[a tunnelling model on HSE06 + spin-orbit coupling] Ga for Si in the film (site 13, with 6 Ti and 1 Si as neighbours) at a contact of amorphous Ti0.50Si0.50 on Si, sample 8: log10 of the contact resistivity in Ω cm² = -8.60
[a tunnelling model on HSE06 + spin-orbit coupling] S-doped a-Ti₀.₃₃Si₀.₆₇/Si contact sample 3 (dopant on Si site 2, layer 1, coordination: 1 Ti + 4 Si): log10 of the contact resistivity in Ω cm² = -9.27
[a tunnelling model on r2SCAN (our DFT code, unrelaxed)] boron dopant replacing silicon at site 1 of atomic plane 3 (coordinated by 4 Si) at the interface between silicon and amorphous Ti₀.₅₀Si₀.₅₀, sample 19: log10 of the contact resistivity in Ω cm² = -9.29
[a tunnelling model on HSE06 + spin-orbit coupling] indium dopant replacing silicon at site 1 of atomic plane 3 (coordinated by 4 Si) at the interface between silicon and amorphous Ti₀.₃₃Si₀.₆₇, sample 4: log10 of the contact resistivity in Ω cm² = -9.21
[a tunnelling model on r2SCAN (VASP, unrelaxed)] Ga_Ge on the film side of the a-Ti₀.₅₀(Si,Ge)0.50/Si₀.₅Ge₀.₅ contact (sample 11, site 6, neighbors: 1 Ti + 4 Ge + 1 Si): log10 of the contact resistivity in Ω cm² = -9.21
[a tunnelling model on r2SCAN (VASP, relaxed)] arsenic dopant replacing silicon at site 3 of atomic plane 2 (coordinated by 4 Si) at the interface between silicon and amorphous Ti₀.₃₃Si₀.₆₇, sample 4: log10 of the contact resistivity in Ω cm² = -9.43